Computed values

## Ba2SH2 (space group I4/mmm)
r2SCAN results
highest Gamma-point phonon wavenumber of the calculated cell: 924.6 1/cm

## orthorhombic ScAlN2 (space group Cmmm, no. 65)
PBEsol results
highest Gamma-point phonon wavenumber of the calculated cell: 770.7 1/cm

## monoclinic AgBiO3 (space group C2/m, no. 12)
SevenNet-0 (machine-learned potential) results
highest Gamma-point phonon wavenumber of the calculated cell: 482.9 1/cm

## orthorhombic TlGa3O4Cl4 (space group Fmm2, no. 42)
HSE06+D3(BJ) results
highest Gamma-point phonon wavenumber of the calculated cell: 738.6 1/cm